formula; system; method; remark; result
α-cristobalite SiO2(101) with 4.9 single silanols per nm²; "reaction O-Si(OEt)3* → O-Si(OH)(OEt)2* + CH2=CH2 (alkene elimination; following O-H* + Si(OEt)4 → O-Si(OEt)3* + EtOH; the grafted Si is bonded to one O of the surface), 1.63 nm² cell"; ωB97M-V//r2SCAN+rVV10; not checked against measurements; "reaction energy with products at infinite separation 0.98 eV; energy of reaction to the separated products, best of the sites examined 0.83 eV; reaction energy to the adsorbed products, before desorption 0.65 eV; energy needed to release the adsorbed product into the gas phase 0.33 eV"
Ru(0001) (clean surface); "reaction MoCl5 → MoCl4* + Cl* at a full inhibitor layer of trimethoxy(propyl)silane (bound by Si(nPr)(OMe)3 → SiC6H15O3* + ½ H2; 1.9 per nm²), less one molecule per cell,, 1.57 nm² periodic slab model"; optB88-vdW//r2SCAN+rVV10; "not checked against measurements; other bonds change too"; reaction energy with the products still adsorbed, referenced to the separated reactants -5.89 eV